Calculated properties

Task: estimate the one-shot HSE06 on r2SCAN+rVV10 orbitals and geometries result for a free-standing HfO₂ slab (parent phase: polar orthorhombic Pca21, orientation: (100), cation layers: 6) (polar axis c, 1×2 cell, bare, 1 La for Hf and 1 F for O per 51 Å² cell, dopants in the outermost cation layer) (remark: the same calculation in r2SCAN+rVV10 missed its lab check; the doped film is only metastable).
Answer: segregation energy from the film's middle (negative if favorable) -2.436 eV per La

Task: estimate the one-shot HSE06 on r2SCAN+rVV10 orbitals and geometries result for a freestanding (1̄11)-oriented monoclinic ZrO₂ (P21/c) thin film with a thickness of 6 cation layers (dopants in the second cation layer: 2 La for Zr and 1 O vacancy in a bare 2×1 cell of 89 Å²) (remark: the same calculation in r2SCAN+rVV10 missed its lab check).
Answer: segregation energy from the film's middle (negative if favorable) -0.215 eV per La